First-principles data

## rocksalt-structured AlN with 4.17% of its cation sites taken by Sr and 4.17% by Zr, zero external stress, random alloy modelled by one Al<sub>44</sub>Sr<sub>2</sub>Zr<sub>2</sub>N<sub>48</sub> SQS
HSE06 on r2SCAN+rVV10 geometries results
remark: the same calculation in r2SCAN+rVV10 missed its lab check
total energy relative to the wurtzite structure: 355.9 meV per formula unit

## In substituting for P near the interface between Al<sub>2</sub>O<sub>3</sub> and In-terminated InP(001), 4.7 Å into the InP from interface 2, the lower cation-terminated (001) face of InP against Al2O3, at a site bonded to 4 In
HSE results
remark: one site in one model
net spin magnetic moment in charge state +3: 1 μB
distance from the In atom to its nearest bonded neighbor, P, in the +3 charge state: 2.637 Å
net atomic charge on the In atom from IAO population analysis, charge state +3: 0.15 e
Hirshfeld spin population of the most spin-polarized atom, In, charge state +3: 0.21 μB

## bare tetragonal SrTiO3(001), SrO-ended, ordered monolayer of the amine C12H27N (R-NH2 → RNH2*, R = dodecyl)
BEEF-vdW on rev-vdW-DF2 geometries results
remark: this kind of calculation missed its lab check
most favorable packing density by energy per molecule (3.3 or 4.95): 4.95 molecules/nm²

## SiCl<sub>3</sub>CH<sub>2</sub>CHCH<sub>2</sub>* dissociation to SiCl<sub>2</sub>CH<sub>2</sub>CHCH<sub>2</sub>* and Cl* on NiSi(010) with mixed Ni/Si termination (indexed with b < a < c)
rev-vdW-DF2 results
remark: this method missed its lab check; the saddle is mainly another motion than the bond's breaking
activation energy from the adsorbed reactant: 0.47 eV
TS energy vs. gas-phase reactant: -1.61 eV

## α-aluminum oxide in R-3c, No. 167, Ge-Ge pair (Ge<sub>Al</sub>–Ge<sub>Al</sub>), most stable geometry for each charge state
DD-r2SCAN results
remark: the pair may not be bound; not checked against measurements
P<sub>min</sub> (q = +2, E<sub>F</sub> at VBM), lowest principal value of the elastic dipole tensor P<sub>ij</sub> (P > 0 for expansion): 0.1 eV
P<sub>2</sub> (principal elastic dipole components ordered P<sub>1</sub> ≤ P<sub>2</sub> ≤ P<sub>3</sub>, positive = expansive), q = +2, E<sub>F</sub> = E<sub>VBM</sub>: 0.4 eV
elastic dipole tensor, max. principal value (q = +2, E<sub>F</sub> at VBM, > 0 for expansion): 16.2 eV

## titanium diboride (TiB<sub>2</sub>) in P6/mmm, No. 191, AlB<sub>2</sub>-type, (10-10)[-12-10] shear, other stress components relaxed
GGA-PBEsol results
remark: not checked against measurements
critical engineering shear strain at the stress peak: 31.5 %

## rhodium silicide (RhSi) in Pnma, No. 62, Ga dopant on a Si site
optB86b-vdW on r2SCAN geometries results
remark: not checked against measurements
Ga impurity formation energy, referenced to bulk Ga and bulk Si: 0.62 eV

## rutile stannic oxide in P4<sub>2</sub>/mnm, No. 136, Ni dopant on a Sn site, net spin moment: 1 μB for charge +1, 0 μB for charge 0
DD-r2SCAN results
remark: a lower electronic state was found; such values missed their lab check
ΔE<sub>rel</sub> at q = +1, initial geometry q = 0: 1.04 eV
mean number of phonons emitted (Huang–Rhys factor) on relaxing in charge state +1 from the charge 0 geometry: 31
ħω_eff, charge state q = +1, along the +1/0 configuration coordinate: 27 meV
ΔE<sub>rel</sub> at q = 0, initial geometry q = +1: 1.15 eV
mean number of phonons emitted (Huang–Rhys factor) on relaxing in charge state 0 from the charge +1 geometry: 31
ħω_eff, charge state q = 0, along the +1/0 configuration coordinate: 32 meV

## fluorinated monoclinic HfO2(-111), with 18.3 F per nm², F atom (bonded to Xe) of intact adsorbed XeF2, coverage 0.76 per nm²
r2SCAN on r2SCAN+rVV10 geometries results
remark: the surface is metastable, as it has a lower form; a bond of the surface opens; less sure, as electrons probably drifted into a level that the hole pulls down
final-state partial charge on F from Bader analysis, including the charge of the core hole: 0.06 e
number of electrons gained by the adsorbate on core-hole formation from Bader analysis, which overestimates the charge transfer: 0.29

## disilicon dinitride oxide (Si<sub>2</sub>N<sub>2</sub>O) in Cmc2<sub>1</sub>, No. 36, F-B pair (F<sub>O</sub>–B<sub>Si</sub>), q = -1, S = 1/2, approximately C1 symmetry
r2SCAN on HSE06 geometries results
remark: this charge is never the stable one
integrated spin density summed over all B sites: 0.02 electrons
integrated spin density summed over all F sites: 0.12 electrons
integrated spin density summed over all N sites: 0.22 electrons
integrated spin density summed over all O sites: 0.04 electrons
integrated spin density summed over all Si sites: 0.60 electrons

## SbCl<sub>2</sub>⁺ + tBu + 2 e⁻ dissociative-ionization channel of e⁻ + Sb(tBu)Cl<sub>2</sub> in the gas phase
CCSD(T)//ωB97X-D3(BJ) results
remark: not checked against measurements
thermodynamic threshold energy at 0 K: 10.60 eV

## the gas-phase reaction [Zn(OMe)2]2 → 2 Zn(OMe)2
a collision-limit estimate on ωB97M-V//PBE0-D3(BJ) results
remark: not checked against measurements
upper-limit estimate of log10(k<sub>∞</sub> / s⁻¹) at T = 200 °C: 0.1
upper-limit estimate of log10(k<sub>∞</sub> / s⁻¹) at T = 300 °C: 3.4
upper-limit estimate of log10(k<sub>∞</sub> / s⁻¹) at T = 400 °C: 5.7

## amorphous SiO<sub>2</sub> slab bearing 4.1 OH per square nanometer of surface, band of the Hf-O stretch of OH bonded to Hf (one mode per cell) at the reacting site after the step (O)2Hf(NEtMe)2* + H2O → (O)2Hf(NEtMe)(OH)* + HNEtMe (earlier: Hf(NEtMe)4 binds at O-H and loses NEtMe as HNEtMe, then the grafted group loses NEtMe as HNEtMe to another O-H), lateral cell size 1.5 nm²
rev-vdW-DF2 results
remark: not checked against measurements; one small patch, and a learned potential made the glass; the product may have lower forms; less sure, as it couples to atoms that were held
I<sub>IR</sub> per cell (E ⊥ surface): 3.4 km/mol

## amorphous gallium-zinc oxide (1:5 Ga:Zn), 60 Zn atoms, pristine, quenched model 3
HSE06 on r2SCAN geometries results
remark: such values missed their lab check; a learned potential made the glass
mean absolute ⁶⁷Zn quadrupolar coupling constant C_Q over all sites: 22.5 MHz
magnitude of the ⁶⁷Zn quadrupole coupling constant C_Q averaged over the 47 atoms with 4 O nearest neighbors: 22.6 MHz
magnitude of the ⁶⁷Zn quadrupole coupling constant C_Q averaged over the 11 atoms with 5 O nearest neighbors: 16.8 MHz

## the aqueous cleavage of the Si-O bond of Si(CH3)2(OH)-OSiH3 (a cluster model of a low-k organosilicate) by HF with H3PO4, 3 further explicit waters, etchant at 1 mol/L, its parts already together, associative path
ωB97M-V/SMD//B3LYP-D4 results
remark: this method missed its lab check
Gibbs energy change ΔG for forming the prereaction complex from the separated reactants at 25 °C: 14.6 kJ/mol
Gibbs free energy of the first transition state (Si-F bond formation and 2 H transfers) relative to the separated reactants at 25 °C: 74.2 kJ/mol
Gibbs free energy of the intermediate (adduct) relative to the separated reactants at 25 °C: 46.0 kJ/mol
Gibbs free energy of TS2 (Si–O bond cleavage with 2 H transfers) relative to the separated reactants at 25 °C: 67.5 kJ/mol
ΔG<sub>PC</sub> relative to isolated reactants (T = 25 °C): 6.4 kJ/mol

## SiO2 on the polar faces of 4H-SiC, C atom (bonded to 1 H at 1.09 Å and 3 Si at 1.85 to 1.86 Å; bonded to the added H; 3.9 Å into the 4H-SiC from the interface at the Si face (0001) of 4H-SiC) at a Si vacancy with added 2 H (charge -1; spin moment 1 μB; 3.4 Å into the 4H-SiC from the interface at the Si face (0001) of 4H-SiC) in a stack
PBEsol ΔSCF on HSE06 geometries results
remark: atoms' shifts narrowly missed their lab check; one small model of the interface
C 1s initial-state shift with respect to the average binding energy in the interior of the 4H-SiC without the defect: -0.83 eV
screening contribution to the C 1s binding-energy shift, referenced to the average peak position inside the 4H-SiC without the defect: 0.27 eV

## hexagonal La<sub>2</sub>O<sub>3</sub>, clean (0001) surface, ordered monolayer of the phosphonic acid C12H27O3P (R-PO(OH)2 → RPO3H* + H*, R = dodecyl, H* on a surface anion), Γ = 3.74 molecules nm⁻², 2/cell
r2SCAN+rVV10 on rev-vdW-DF2 geometries results
remark: this kind of calculation missed its lab check; such changes were mostly too negative; protons moved, so the layer isn't quite the equation's product; includes a rearrangement of the surface
coating-induced work function change Δφ from the vacuum level shift under flat-band conditions: -0.12 eV

## monoclinic gallium(III) oxide, Pb dopant on a Ga site, charge 0, spin 1/2, on the Ga site with 6 O at a mean 2.00 Å, about Cs symmetry, nucleus: Ga with 6 O at 1.92 to 2.08 Å, 6.13 Å from the atom with the most spin, mean of 2 alike
HSE results
remark: this charge is never the stable one
e²qQ/h for ⁶⁹Ga: 8.67 MHz
quadrupole asymmetry parameter: 0.82
spin density integrated over the atom's Voronoi cell: 0.001 electrons
spin-up minus spin-down s occupation in the atom's PAW sphere: 0.001 electrons

## cubic gallium(III) phosphide, Ag dopant on a Ga site, net spin moment: 2 μB for charge 0, 1 μB for charge -1
DD-r2SCAN results
remark: the spin is unsure; such values missed their lab check
luminescence band width at 0 K for capture of an electron by the defect with charge 0: 0.13 eV
PL band width W(0 K) for hole capture by the -1 state: 0.12 eV

## amorphous In-Zn oxide (In:Zn = 5:1), O atom (bonded to 3 In and 1 Zn; to 4 In without the defect; 2.57 Å from the defect) at interstitial H (charge -1; as H on metal; nearest metals In at 1.8 Å, In at 2.3 Å, In at 2.5 Å, In at 3.1 Å and In at 3.1 Å)
HSE06 on r2SCAN geometries results
remark: such values missed their lab check; a learned potential made the glass; usually not the lowest form at this charge; includes a lasting rearrangement of the glass; the sign means little, as η is near 1
C_Q (e²qQ/h) of ¹⁷O: 3.51 MHz

## the gas-phase dissociative electron attachment e⁻ + BCl2(iPr-amd) → BCl(iPr-amd)⁻ + Cl, iPr-amd: N,N'-diisopropylacetamidinato
PBE0-D3(BJ)//ωB97X-D3(BJ) results
remark: not checked against measurements
thermodynamic threshold energy at 0 K: 4.01 eV

## Ga vacancy plus 3 H near the interface of Al<sub>2</sub>O<sub>3</sub> on GaN(0001), Al<sub>2</sub>O<sub>3</sub>/GaN interface 1, gallium-polar (0001) orientation of the GaN, 3.4 Å into the GaN
r²SCAN results
remark: one site in one model; one charge is only metastable; the same calculation in HSE06 missed its lab check
E<sub>t</sub> − E<sub>v</sub> (+2/+1), GaN: -0.13 eV

## W interstitial in a-SiO<sub>2</sub>, charge +2, Fermi level at the gap centre, ⟨lowest-energy site⟩ averaged over the simulation cells
PBEsol on r2SCAN geometries results
remark: not checked against measurements; a learned potential made the glass; this method may prefer other sites
solution energy relative to bulk W: 7.45 eV
solution energy relative to an isolated W atom: -1.69 eV

## H-covered InN(000-1) surface, reaction Ga(C2H5)3(g) + H* → Ga(C2H5)2* + C2H6(g) (exchange with a surface group; the molecule's C atom bonds to the surface group's H atom, and the rest of the molecule stays on the surface) at a surface N atom, three-quarters of the surface atoms H-terminated, A = 1.30 nm² per cell
RPBE//r2SCAN+rVV10 results
remark: not checked against measurements
adsorption energy before reaction (negative if bound): -0.24 eV
reaction energy with both reactants and products at infinite separation: -0.24 eV
reaction energy ΔE, separated reactants → adsorbed products (before desorption): -0.08 eV
desorption energy E<sub>des</sub> (gaseous product): -0.16 eV

## (-111) surface of monoclinic ZrO<sub>2</sub>, originally clean, then Br-substituted (O replaced by 2 Br, 5.3 per nm²), recoil ejection of ZrBr2 from the surface, kick along the outward surface normal applied to ZrBr<sub>2</sub> as a unit, 2 Zr-O and 2 Zr-Br surface bonds, Zr 1.93 Å beneath the topmost atom, 1.33 nm² supercell, T = 0 K
r²SCAN results
remark: on a coarse k-mesh that may miss the band edges
calculated band-gap energy of the slab before the impulse is applied: 2.87 eV

## zinc blende indium(III) phosphide in F-43m, No. 216, P-Mg pair (P<sub>In</sub>–Mg<sub>In</sub>), charge 0, spin 1/2, about C1 symmetry, nucleus: In with 4 P at 2.55 to 2.60 Å, 6.38 Å from the atom with the most spin
r2SCAN on HSE06 geometries results
remark: rough, as it's sensitive to the k-mesh; the isotropic part lacks core polarization; in a test radical the isotropic part was over 25% off the all-electron value
¹¹⁵In isotropic hyperfine constant: 78.6 MHz
¹¹⁵In dipolar hyperfine coupling T (A∥ = A<sub>iso</sub> + 2T): 3.92 MHz

## Si nitride Si-N bond cleavage by HF<sub>2</sub>⁻ (Si(NH<sub>2</sub>)<sub>2</sub>(OH)-NHSiH<sub>3</sub> cluster, aqueous phase), etchant 1 mol dm⁻³, 1 additional explicit solvent water, associative mechanism
LC-ωPBE-D3(BJ)/SMD//B3LYP-D4 results
remark: this method missed its lab check; the change with temperature is unreliable; probably overstates the barrier, as another protonated group would leave first; with so few waters the barrier may be far off; ωB97M-V's Si-N barriers are far below those from measured etch rates
lg(k/s⁻¹) per bond from Eyring theory at 80 °C and c(etchant) = 1 mol/L: 3.0

## silicon carbide (SiC) in F-43m, No. 216, C-site O in the core of the 90° C-core Shockley partial, Burgers vector 1/6⟨112⟩, line along ⟨110⟩, glide plane (111), core structure: glide set, with the double-period reconstruction, one defect per 12.3 Å of line
HSE06 on r2SCAN geometries results
remark: the same calculation in r2SCAN missed its lab check in Si
defect–dislocation interaction energy at E<sub>F</sub> = E<sub>g</sub>/2 above the VBM, attraction counted as positive, charge 0 at the core and +2 in bulk: 1.75 eV
dislocation binding energy of the defect with charge +2, positive if attractive: 0.49 eV
dislocation binding energy of the defect with charge 0, positive if attractive: 3.59 eV

## 2H-tungsten diselenide, N-N pair (N<sub>Se</sub>–N<sub>Se</sub>), 2H polytype, at the measured lattice, charge 0, Cs symmetry, local vibrational mode: the 8th highest of 8, mostly of atoms other than the defect's N and N, in a phonon gap
r²SCAN results
remark: its lab check passed, but had no case like this
harmonic vibrational frequency: 160 1/cm

## F on N's site with added H near the interface of Si3N4 on the polar faces of GaN, Si<sub>3</sub>N<sub>4</sub>/GaN interface 1, gallium-polar (0001) orientation of the GaN, 3.2 Å into the GaN
HISS results
remark: one site in one model; its depth differs with its charge; the same calculation in HSE06 missed its lab check
E<sub>t</sub> − E<sub>v</sub> (+3/+1), GaN: 1.70 eV

## PtAl in P2<sub>1</sub>3, No. 198, free-standing (100) nanofilm (thickness 0.73 nm), 6 atomic planes, top and bottom both Al/Pt-terminated, each 0.92 Å from the next Al/Pt layer inward as cut, ordered overlayer of 4.2 O adatoms per nm² on the upper surface
r²SCAN results
remark: this method missed its lab check on elements' work functions
(Φ<sub>top</sub> + Φ<sub>bottom</sub>)/2: 4.93 eV

## first transition state in the aqueous cleavage of the Si-Si bond of SiF3-SiH2BH3⁻ (a cluster model of boron-doped silicon) by water, 3 further explicit waters, in pure water, associative path; at this point: Si-O forms and 2 H transfers
B3LYP-D4/C-PCM results
distance between the central Si and the leaving Si: 2.351 Å
absolute value of the imaginary frequency: 584 1/cm
incipient Si–O bond length: 1.803 Å
angle between the forming bond and the leaving-group bond: 95 deg